Formula & Symmetry & Method & Computed VBM–CBM gap [eV] \\
\hline
GeO₁₂Si₂Sn₃ & P2 & r²SCAN & 3.1 \\